DFT results

Task: estimate the r²SCAN result for the (001) face of CuPd8Ge2 (Immm) (slab thickness = 11.5 Å).
Answer: DOS near EF (about ±0.2 eV) 0.423 states/eV per atom

Task: estimate the HSE result for the (10-10) face of Sn2Al3CoSc3 (P-62m) (slab thickness = 12.0 Å).
Answer: DOS near EF (about ±0.2 eV) 0.388 states/eV per atom

Task: estimate the vdW-DF2 result for the (100) face of Fe7Mn (I4/mmm) (slab thickness = 5.9 Å).
Answer: DOS near EF (about ±0.2 eV) 1.358 states/eV per atom, spin polarization near EF -0.65 % and largest local magnetic moment (spin contribution) 2.531 μ_B

Q: What does r²SCAN give for the (10-10) face of SnPd2Y (P6_3/mmc) (slab thickness = 11.8 Å)?
A: The DOS near EF (about ±0.2 eV) is 0.463 states/eV per atom.

Task: estimate the r²SCAN result for the (10-10) face of InNi2Mg (P6_3/mmc) (slab thickness = 3.7 Å).
Answer: DOS near EF (about ±0.2 eV) 0.791 states/eV per atom

Q: What does HSE give for the (001) surface of Ba2Mg2Ga (C2/c) (11.2 Å film)?
A: The DOS near EF (about ±0.2 eV) is 0.555 states/eV per atom.

Task: estimate the HSE result for the (110) face of CuTiZr2 (P4/mmm) (slab thickness = 6.5 Å).
Answer: DOS near EF (about ±0.2 eV) 0.946 states/eV per atom

Q: What does HISS+SOC give for the (110) face of AuY2Mg (P4/mmm) (slab thickness = 7.8 Å)?
A: The DOS near EF (about ±0.2 eV) is 0.727 states/eV per atom.

Task: estimate the r2SCAN+SOC result for the (010) surface of ZrTaW2C4 (P21/m) (7.8 Å film).
Answer: DOS near EF (about ±0.2 eV) 0.387 states/eV per atom

Q: What does DFT-LDA give for FePdOTe (P4/nmm)?
A: The DOS near EF (about ±0.2 eV) is 0.806 states/eV per atom, the spin polarization near EF is -37.96 % and the largest local magnetic moment (spin contribution) is 2.615 μ_B.

Q: What does DFT-LDA give for a sheet of KOsOBr4 (C2/m) (2 layers) (remark: doubtful)?
A: The DOS near EF (about ±0.2 eV) is 1.043 states/eV per atom and the largest local magnetic moment (spin contribution) is 0.000 μ_B.

Q: What does r²SCAN give for the (0001) face of Ag7Pd2 (P-31m) (slab thickness = 6.9 Å) (remark: doubtful)?
A: The DOS near EF (about ±0.2 eV) is 0.442 states/eV per atom.

Q: What does WC give for the (101) face of Mg4Ca3 (I4/mmm) (slab thickness = 7.4 Å)?
A: The DOS near EF (about ±0.2 eV) is 0.900 states/eV per atom.

Task: estimate the HSE result for the (111) face of In2Sc6O (Fm-3m) (slab thickness = 10.3 Å).
Answer: DOS near EF (about ±0.2 eV) 0.872 states/eV per atom

Task: estimate the r2SCAN+rVV10 result for the (100) face of Zn2Ni5As (I4/mmm) (slab thickness = 3.6 Å).
Answer: DOS near EF (about ±0.2 eV) 1.051 states/eV per atom

Q: What does GGA-PBEsol give for the (110) face of NbPbF6 (Fm-3m) (slab thickness = 9.4 Å) (remark: doubtful: a missing or small moment may come from starting with too little spin, or none)?
A: The DOS near EF (about ±0.2 eV) is 1.339 states/eV per atom.

Q: What does r²SCAN give for a (001)-oriented film of La5P4As (≈11-Å-thick layer, film plane {110} in the underlying cubic frame, outermost La exchanged for Nd)?
A: The DOS near EF (about ±0.2 eV) is 0.635 states/eV per atom, the spin polarization near EF is 75.14 % and the largest local magnetic moment (spin contribution) is 3.217 μ_B.

Task: estimate the r2SCAN+rVV10 result for the (111) face of Rh6Mn2B (Fm-3m) (slab thickness = 8.9 Å).
Answer: DOS near EF (about ±0.2 eV) 0.812 states/eV per atom, spin polarization near EF 14.93 % and largest local magnetic moment (spin contribution) 4.387 μ_B

Task: estimate the GAM result for BiSn2Ag (Cmcm).
Answer: DOS near EF (about ±0.2 eV) 0.474 states/eV per atom

Q: What does GAM give for the (10-10) face of InRuZr6 (R-3) (slab thickness = 9.3 Å)?
A: The DOS near EF (about ±0.2 eV) is 1.235 states/eV per atom.

Task: estimate the r²SCAN result for the (10-10) face of Ti2CSb (P6_3/mmc) (slab thickness = 5.6 Å).
Answer: DOS near EF (about ±0.2 eV) 0.772 states/eV per atom

Task: estimate the GGA-PBEsol result for the (110) surface of IrRhAl2 (Fm-3m) (4.2 Å film).
Answer: DOS near EF (about ±0.2 eV) 0.669 states/eV per atom

Q: What does vdW-DF-C09 give for the (100) face of SnHf8 (I4/mmm) (slab thickness = 9.5 Å)?
A: The DOS near EF (about ±0.2 eV) is 1.153 states/eV per atom.

Q: What does SOGGA give for TaTi3 (Imm2)?
A: The DOS near EF (about ±0.2 eV) is 1.270 states/eV per atom and the mean carrier speed at the Fermi energy is 2.743 10⁵ m/s.

Task: estimate the HSE result for the (010) face of Zn2Au2Pd5 (C2/m) (slab thickness = 6.0 Å).
Answer: DOS near EF (about ±0.2 eV) 0.295 states/eV per atom

Task: estimate the BEEF-vdW result for the (001) face of Ni2Fe3 (Pmna) (slab thickness = 11.3 Å).
Answer: DOS near EF (about ±0.2 eV) 0.971 states/eV per atom, spin polarization near EF -66.81 % and largest local magnetic moment (spin contribution) 2.749 μ_B

Task: estimate the DFT-LDA result for the (010) face of AlLa2Si (Pmc2_1) (slab thickness = 12.1 Å).
Answer: DOS near EF (about ±0.2 eV) 1.126 states/eV per atom

Q: What does GGA-PBEsol give for the (101) surface of LaGa6 (P4/nbm) (7.1 Å film)?
A: The DOS near EF (about ±0.2 eV) is 0.454 states/eV per atom.

Q: What does LDA (VWN) give for the (110) face of Ga2CuRu (P4/mmm) (slab thickness = 8.8 Å)?
A: The DOS near EF (about ±0.2 eV) is 0.490 states/eV per atom.

Task: estimate the r2SCAN+D3(BJ)-ATM result for the (010) face of RbFrO4 (C2/m) (slab thickness = 8.5 Å).
Answer: DOS near EF (about ±0.2 eV) 1.901 states/eV per atom

Task: estimate the GGA-PBEsol result for a (10-10)-oriented film of Al3Pd2RhHf3 (roughly 12 angstroms thick, using the ordered phase's crystallographic axes).
Answer: DOS near EF (about ±0.2 eV) 0.763 states/eV per atom

Task: estimate the HISS result for the (010) face of ZnMg2Si (Amm2) (slab thickness = 7.8 Å).
Answer: DOS near EF (about ±0.2 eV) 0.369 states/eV per atom